an Cu adatom at a close-packed step on Cu(100) with Al at alternate step-edge sites was studied in transition-state theory on RPBE with r²SCAN+rVV10's prefactor (remark: the same calculation in r2SCAN+rVV10 missed its lab check on barriers; the added element's arrangement is assumed), where its rate per path of descending the step by a hop (25 °C) equals 8700 s⁻¹, its rate per path of descending the step by a hop (100 °C) equals 480000 s⁻¹, its rate per path of descending the step by a hop (250 °C) equals 4.6e+07 s⁻¹ and its rate per path of descending the step by a hop (400 °C) equals 5.8e+08 s⁻¹.

Within DD-PBE0, interstitial hydrogen in amorphous InGaZnO4 (remark: a learned potential made the glass; not checked against measurements; leaves out levels buried in the valence band; some of its traps are shallow in r2SCAN, and may ionise in a larger cell) is found to have a standard deviation over sites of the filled Kohn-Sham defect level (charge -1, as a hydroxyl beside two trapped electrons) of 0.54 eV.

the first intermediate in the aqueous cleavage of the Si-O bond of Si(OH)3-OH by two HF (3 further explicit waters, etchant at 1 mol/L, its parts already together, associative path; at this point: adduct) was studied in B3LYP-D4/C-PCM, where its Si-O distance (bond to the leaving group) equals 1.685 Å, its Si-F distance (new bond) equals 1.738 Å and its angle between the new bond and the bond to the leaving group equals 90 degrees.

Interstitial Hf in monoclinic HfO2 (P21/c) (net spin 0 μB at charge +4 and 1 μB at charge +3) was studied in HSE06 (remark: an unsure charge correction; from an extrapolated curve; such barriers missed their lab check, and real ones can be far lower), where its classical capture barrier from the configuration-coordinate curves (electron capture at charge +4) equals 0.87 eV.

Within HSE06 ΔSCF on r²SCAN geometries, a random atom in amorphous In-Ga-Zn oxide (In:Ga:Zn = 1:4:1) (defect-free) (remark: not checked against measurements; a learned potential made the glass) is found to have a scatter (1σ) of the core-level Zn 2p binding-energy shift (over 4 sites) of 0.30 eV.

The reaction O-H* + InMe3 → O-InMe2* + CH4 (InMe3 = trimethylindium) at a full inhibitor layer of (dimethylamino)trimethylsilane (bound by SiMe3(NMe2) + H* → SiC3H9* + C2H7N; 2.8 per nm²), less one molecule per cell, on amorphous SiO2 with 4.1 OH/nm² (10 Pa gas pressure, 1.45 nm² cell) was studied in transition-state theory on r²SCAN+rVV10 (remark: not checked against measurements; one patch of a glass that a learned potential made; the slab has a lower form; with estimated vibrations), where its log10 of the rate constant of desorption of the gaseous product in s⁻¹ (250 °C) equals 12.2 and its log10 of the reaction probability per collision (250 °C) equals -5.6.

Within PBE0-D3(BJ), the gas-phase reaction VF4 + H2O → VF3(OH) + HF (remark: not checked against measurements) is found to have a reaction enthalpy at 298 K of 20.1 kJ/mol and a reaction entropy at 298 K and 1 bar of 3 J/(mol K).

Within a mean-field microkinetic model on optB88-vdW//rev-vdW-DF2 (worse than guessing on published processes), thermal ALD of iridium on the Ir(211) surface by sequential pulsing of (methylcyclopentadienyl)(1,5-cyclooctadiene)iridium(I) and N2H4 (doses: 10 Pa for 2 s then 100 Pa for 10 s, with 5 s purges, cod: 1,5-cyclooctadiene) (remark: this model missed its lab check; every site acts as a step edge in the model; the precursor already loosens a ligand as it lands; the model has no sink for the precursor's carbon, so any that stays limits growth; no growth of Ir, with solid C favoured; that may be false, as this functional puts deposition too far uphill) is found to have a net Ir growth per cycle (100 °C) of 0.00 atoms/nm², a net Ir growth per cycle (200 °C) of 0.00 atoms/nm² and a net Ir growth per cycle (300 °C) of 0.00 atoms/nm².

Within optB88-vdW//rev-vdW-DF2, CH3C(CH3)O adsorbed on Ru(0001) (remark: the same calculation in rev-vdW-DF2 missed its lab check on binding energies) is found to have a harmonic free energy of adsorption at 10 Pa (200 °C) of 0.28 eV, a harmonic free energy of adsorption at 10 Pa (300 °C) of 0.57 eV and a harmonic free energy of adsorption at 10 Pa (400 °C) of 0.85 eV.

Within RPBE//r²SCAN+rVV10, the reaction H(surface) + HI(g) → I(surface) + H2(g) on silicon (111), monolayer hydrogen-terminated (one H per top Si atom), after 5.2 H per nm² are replaced by iodine (lateral cell area of 1.15 nm²) (remark: r2SCAN+rVV10 missed its lab check on metals) is found to have a mean reaction energy (from zero up to this coverage) of -0.42 eV and a mean reaction energy (from 2.6 per nm² up to this coverage) of -0.18 eV.

Within r²SCAN on HSE06 geometries, interstitial C in α-Al2O3 (R-3c) (charge +1, spin 1/2, about C1 symmetry, nucleus: Al with 5 O at 1.80 to 2.06 Å and 1 C at 1.86 Å, 1.86 Å from the atom with the most spin) (remark: this charge is never the stable one) is found to have a quadrupole coupling eQVzz/h of ²⁷Al of -18.8 MHz and a net spin on the atom (in its Voronoi cell) of 0.004 electrons.

The etch step F2(g) → 2 F (near the surface, with no covalent bond to it), with none of the surface's bonds parted (the first reaction of F2 near the Si-N back bond of (*N)2SiF2; once the site has reacted with 1 HF; the site also has a dative bond to *NH2) on β-Si3N4(0001) with 6.0 NH2 and 6.0 NH per nm² (1.50 nm² cell) was studied in r²SCAN+rVV10 (remark: not checked against measurements; its electronic state is in doubt), where its reaction energy (from the separated reactants to the product) equals -1.51 eV.

The reaction HfCl4 → HfCl3* + Cl* at a full inhibitor layer of butanethiol (bound by BuSH → C4H9S* + ½ H2; 5.9 per nm²) on clean molybdenum (110) surface (10 Pa gas pressure, 1.54 nm² cell) was studied in transition-state theory on rev-vdW-DF2//r²SCAN+rVV10 (remark: not checked against measurements; from a constrained structure, not a true saddle; the final products' energy is unknown; the inhibitors move aside, over an unknown barrier; the top may be a constrained point on the way into the layer; with estimated vibrations), where its log10 of the net rate per site in s⁻¹, ignoring competing reactions (150 °C) equals -39.2, its log10 of the net rate per site in s⁻¹, ignoring competing reactions (250 °C) equals -31.7 and its log10 of the net rate per site in s⁻¹, ignoring competing reactions (350 °C) equals -26.6.

electron-impact dissociative attachment of NiHCl gas forming NiCl and H⁻ was studied in PBE0-D3(BJ)//ωB97X-D3(BJ) (remark: not checked against measurements), where its thermochemical threshold energy at 0 K equals 1.82 eV.

CH2C(CH)OH adsorbed on Rh(111) was studied in RPBE//rev-vdW-DF2 (remark: the same calculation in rev-vdW-DF2 missed its lab check), where its formation energy (against CH4(g), H2O(g) and H2(g)) equals 4.19 eV.

a substitutional nitrogen impurity (N_O) in an amorphous oxide of In and Zn in the atomic ratio 1:3 (O site originally coordinated by three Zn at 1.98, 2.03 and 2.04 Å and one In at 2.06 Å) was studied in HSE06 (relaxed in HSE06) (remark: a learned potential made the glass; not checked against measurements, and a related check on crystals missed; one site in one model), where its effective correlation energy U equals -0.09 eV.